Simulation summary

Q: What does PBEsol give for ordered BaZr₀.₅Ti₀.₅O₃ (Fm-3m, #225)?
A: The CBM effective mass is 0.59 m_e.